DFT results

Calculations on the etch step (*O)3SiF + H(g) → (*O)2SiHF + *O• (H• breaking the Si-O back bond, from the Si side) on α-cristobalite SiO2(101) with 4.9 F per nm² (1.63 nm² cell) with transition-state theory on rev-vdW-DF2//r²SCAN+rVV10 (remark: r2SCAN+rVV10 missed its lab check on barriers; a lower path may exist; semilocal DFT tends to lower or remove radicals' barriers; the saddle may be that of another motion) yield a log10 of the forward rate per vacant site (s⁻¹) from the gas at a reactant partial pressure of 1 Torr and 25 °C of -24.8, a log10 of the forward rate per vacant site (s⁻¹) from the gas at a reactant partial pressure of 1 Torr and 250 °C of -12.0 and a log10 of the forward rate per vacant site (s⁻¹) from the gas at a reactant partial pressure of 1 Torr and 600 °C of -5.2.

Calculations on the reaction SiH4(g) → SiH3* + H* (dissociative adsorption) at the two atoms of one dimer (bare Si and bare Si) on clean Si(001)-2×1, calculated in a cell of four dimers (1.18 nm² cell) with transition-state theory on rev-vdW-DF2//r²SCAN+rVV10 (remark: r2SCAN+rVV10 missed its lab check on barriers) yield a log10 of the rate in s⁻¹ per unoccupied site for gas-phase reactant at 1 Torr crossing the barrier at 400 °C of 2.8, a log10 of the rate in s⁻¹ per unoccupied site for gas-phase reactant at 1 Torr crossing the barrier at 600 °C of 2.9, a log10 of the rate in s⁻¹ per unoccupied site for gas-phase reactant at 1 Torr crossing the barrier at 800 °C of 3.0, a log10 of the rate in s⁻¹ per unoccupied site for gas-phase reactant at 1 Torr crossing the barrier at 1000 °C of 3.1, a base-10 logarithm of the rate constant (s⁻¹) at 400 °C, with the adsorbed state as the initial state of 9.9 and a base-10 logarithm of the rate constant (s⁻¹) at 600 °C, with the adsorbed state as the initial state of 10.3.

Calculations on the reaction SiHCl3(g) + H* → SiHCl2* + HCl(g) (exchange with a surface group; the two bonds swap partners) at a surface Ge atom on Ge(110)-H surface (A = 1.36 nm² per surface cell) with transition-state theory on r²SCAN+rVV10 (remark: not checked against measurements) yield a log10 of the rate in s⁻¹ per unoccupied site for gas-phase reactant at 1 Torr crossing the barrier at 300 °C of -15.2, a log10 of the rate in s⁻¹ per unoccupied site for gas-phase reactant at 1 Torr crossing the barrier at 400 °C of -12.6, a log10 of the rate in s⁻¹ per unoccupied site for gas-phase reactant at 1 Torr crossing the barrier at 500 °C of -10.7, a base-10 logarithm of the rate constant (s⁻¹) at 300 °C, with the adsorbed state as the initial state of -6.1, a base-10 logarithm of the rate constant (s⁻¹) at 400 °C, with the adsorbed state as the initial state of -3.3 and a base-10 logarithm of the rate constant (s⁻¹) at 500 °C, with the adsorbed state as the initial state of -1.2.

With transition-state theory on rev-vdW-DF2//r²SCAN+rVV10, we obtain for the etch step (*N)2SiF2 + CF4(g) → (*N)SiF3 + *N(CF3) (CF4 breaking the Si-N back bond; once the site has reacted with 1 HF) on a-Si3N4 (4.3 F nm⁻², 4.3 NH nm⁻²) (site: Si, initial bonds: F 1.58 Å, F 1.58 Å, N 1.72 Å, N 1.74 Å, bond broken: 1.72 Å, cell area: 1.16 nm²) (remark: r2SCAN+rVV10 missed its lab check on barriers; its edge-sharing tetrahedra may be unusually reactive; one patch of a glass that a learned potential made; one site of one small amorphous model; the surface is metastable, as it has a lower form) a log10 of the forward rate per vacant site (s⁻¹) from the gas at a reactant partial pressure of 1 Torr and 25 °C of -49.9, a log10 of the forward rate per vacant site (s⁻¹) from the gas at a reactant partial pressure of 1 Torr and 250 °C of -27.7, a log10 of the forward rate per vacant site (s⁻¹) from the gas at a reactant partial pressure of 1 Torr and 600 °C of -15.6, a log10 of the forward rate constant (s⁻¹) at 25 °C, starting from the adsorbed reactant of -43.9, a log10 of the forward rate constant (s⁻¹) at 250 °C, starting from the adsorbed reactant of -20.2 and a log10 of the forward rate constant (s⁻¹) at 600 °C, starting from the adsorbed reactant of -7.5.

With transition-state theory on ωB97M-V//r²SCAN+rVV10 with a CCSD(T) cluster correction, we obtain for the reaction SiH3(g) + H* → SiH4(g) (abstraction by a radical) at a surface C atom at a step's edge on H-covered 4H-SiC(0001) with bilayer steps (2.62 nm² cell) (remark: r2SCAN+rVV10 missed its lab check on barriers; a barrierless path may exist) a log10 of the rate in s⁻¹ per unoccupied site for gas-phase reactant at 1 Torr crossing the barrier at 1100 °C of 2.0, a log10 of the rate in s⁻¹ per unoccupied site for gas-phase reactant at 1 Torr crossing the barrier at 1350 °C of 2.4 and a log10 of the rate in s⁻¹ per unoccupied site for gas-phase reactant at 1 Torr crossing the barrier at 1600 °C of 2.8.

Calculations on the etch step (*Ge)(*GeH)(*Si)SiH + HF(g) → (*Ge)(*GeH)(*Si)SiF + H2(g) (HF replacing H) on Si0.5Ge0.5(100)-(2×1), with one H on each dimer atom (Si site, starting bonds (Å): H 1.49, Si 2.36, Ge 2.40, Ge 2.45, cell 1.22 nm²) with transition-state theory on RPBE//r²SCAN+rVV10 (remark: r2SCAN+rVV10 missed its lab check on barriers; one random arrangement of the alloy) yield a base-10 logarithm of the forward rate per unoccupied site in s⁻¹, from the gas at 1 Torr, 25 °C of -18.6, a base-10 logarithm of the forward rate per unoccupied site in s⁻¹, from the gas at 1 Torr, 250 °C of -9.2 and a base-10 logarithm of the forward rate per unoccupied site in s⁻¹, from the gas at 1 Torr, 600 °C of -4.1.